{"formula": "tetragonal BaF5Rb4", "sg": "I4/m, tetragonal", "xc": "r²SCAN", "current spin polarization P (majority minus minority) [%]": 0.00, "minimum plasma energy ħω_p over all directions [eV]": 0.75, "maximum directional plasma frequency ωp,max [eV]": 2.05, "resistivity scaling figure of merit ρ0 × λ [10⁻¹⁶ Ω m²]": 107.1, "ρλ along the best axis [10⁻¹⁶ Ω m²]": 46.4, "ρ0λ along the worst transport axis [10⁻¹⁶ Ω m²]": 309.9}
{"formula": "hexagonal titanium(II) sulfide", "sg": "P-6m2, hexagonal", "xc": "r²SCAN+rVV10", "current spin polarization P (majority minus minority) [%]": 0.00, "rms Fermi velocity [10⁵ m/s]": 2.62, "minimum plasma energy ħω_p over all directions [eV]": 1.27, "resistivity scaling figure of merit ρ0 × λ [10⁻¹⁶ Ω m²]": 86.5, "ρλ along the best axis [10⁻¹⁶ Ω m²]": 78.6, "ρ0λ along the worst transport axis [10⁻¹⁶ Ω m²]": 91.0}